With r²SCAN+rVV10, we obtain for ordered Hf0.75Zr0.25S1.5Se0.5 [C2/m] a mass per unit volume of 5.827 g/cm3, a mean distance to the closest neighbouring atom of 2.558 Å, a cell length a of 24.73 Å, a b lattice parameter of 3.668 Å, a c of 6.349 Å and a β (conventional cell) of 104.8 degrees. Calculations on CN5NbTiW4 [Pm] with r²SCAN yield a mass per unit volume of 13.00 g/cm3, a mean distance to the closest neighbouring atom of 2.164 Å, a cell length a of 5.000 Å, a b lattice parameter of 2.887 Å, a c of 8.475 Å and a β (conventional cell) of 90.05 degrees. Calculations on AuLaPb2Pt [P4/nmm] with PBEsol yield a mass per unit volume of 12.80 g/cm3, a mean distance to the closest neighbouring atom of 2.859 Å, a cell length a of 4.668 Å, a c of 11.26 Å and an average distance from the Pb site to its first coordination shell of 2.759 Å. With r²SCAN, we obtain for YHfFe2CGe2 [Cm] a mass per unit volume of 8.571 g/cm3, a mean distance to the closest neighbouring atom of 2.128 Å, a cell length a of 10.40 Å, a b lattice parameter of 3.811 Å, a c of 6.613 Å and a β (conventional cell) of 127.5 degrees. With r²SCAN, we obtain for Hf7O16Zn2 [R-3] a mass per unit volume of 9.327 g/cm3, a mean distance to the closest neighbouring atom of 2.025 Å, a cell length a of 6.272 Å, a c of 25.66 Å and an average distance from the Zn site to its 8 nearest neighbors of 2.497 Å. Calculations on PbSi3 [Pmmn] with r²SCAN yield a mass per unit volume of 4.975 g/cm3, a mean distance to the closest neighbouring atom of 2.413 Å, a cell length a of 4.069 Å, a b lattice parameter of 8.174 Å, a c of 5.849 Å and an average distance from the Pb site to its 4 nearest neighbors of 2.652 Å. Calculations on GePd2 [P6_3/mmc] with r²SCAN yield a mass per unit volume of 10.56 g/cm3, a mean distance to the closest neighbouring atom of 2.590 Å, a cell length a of 4.283 Å, a c of 5.650 Å and an average distance from the Ge site to its 11 nearest neighbors of 2.741 Å. Measurements on GePd2 (Fe2P type, P-62m) find a density of 10.69 g/cm³ (X-ray density). With r²SCAN+rVV10, we obtain for MoSe8Ti2V [Cm] a mass per unit volume of 5.692 g/cm3, a mean distance to the closest neighbouring atom of 2.523 Å, a cell length a of 26.04 Å, a b lattice parameter of 3.389 Å, a c of 5.935 Å and a β (conventional cell) of 103.1 degrees. Calculations on As2GePb [I-42d] with PBEsol yield a mass per unit volume of 7.054 g/cm3, a mean distance to the closest neighbouring atom of 2.572 Å, a cell length a of 7.041 Å, a c of 8.161 Å and an average distance from the Pb site to its 4 nearest neighbors of 2.983 Å. With PBEsol, we obtain for GeMnNSc6 [F-43m] a mass per unit volume of 4.157 g/cm3, a mean distance to the closest neighbouring atom of 2.351 Å, a cell length a of 8.695 Å and an average distance from the Mn site to its 12 nearest neighbors of 3.074 Å. With r²SCAN+D3(BJ), we obtain for C2H6Se6 [P2_1/c] a mass per unit volume of 3.208 g/cm3, a mean distance to the closest neighbouring atom of 1.520 Å, a cell length a of 8.875 Å, a b lattice parameter of 4.117 Å, a c of 15.20 Å and a β (conventional cell) of 110.1 degrees. Calculations on Hf7Ni6 [R-3m] with r²SCAN yield a mass per unit volume of 12.82 g/cm3, a mean distance to the closest neighbouring atom of 2.637 Å, a cell length a of 5.108 Å, a c of 27.55 Å and an average distance from the Hf site to its first coordination shell of 2.960 Å. Calculations on ScCoBC [Pmc21] with r²SCAN yield a mass per unit volume of 4.771 g/cm3, a mean distance to the closest neighbouring atom of 1.822 Å, a cell length a of 3.346 Å, a b lattice parameter of 4.595 Å and a c of 17.21 Å. Calculations on CuHf3PtZr3 [R3] with r²SCAN yield a mass per unit volume of 11.20 g/cm3, a mean distance to the closest neighbouring atom of 2.772 Å, a cell length a of 7.649 Å, a c of 9.371 Å and an average distance from the Cu site to its 12 nearest neighbors of 3.026 Å. With r²SCAN, we obtain for InNi2Ti [P4/mmm] a mass per unit volume of 8.123 g/cm3, a mean distance to the closest neighbouring atom of 2.592 Å, a cell length a of 3.073 Å, a c of 6.061 Å and an average distance from the In site to its 14 nearest neighbors of 2.902 Å. With r²SCAN+D3(BJ), we obtain for ordered Hf0.25Ti0.25Zr0.5Te2 [C2] a mass per unit volume of 6.633 g/cm3, a mean distance to the closest neighbouring atom of 2.832 Å, a cell length a of 13.37 Å, a b lattice parameter of 7.869 Å, a c of 6.801 Å and a β (conventional cell) of 90.04 degrees.